{"formula": "bare Ru(0001) slab", "case": "surface Ru atom (bonded to 9 Ru, and to 2 C of the adsorbate; 0.2 Å above the adsorbate-free surface's top heavy atom) beside reacted tricarbonyl(1,3-cyclohexadiene)ruthenium (split into C8H8O2Ru (on Ru) and CO (on Ru)), coverage 0.99 per nm²", "xc": "r2SCAN on r2SCAN+rVV10 geometries", "remark": "other products may be lower", "Bader charge of Ru (ground state) [e]": 0.17, "Bader charge of Ru (with the core hole, counting its charge) [e]": -0.14}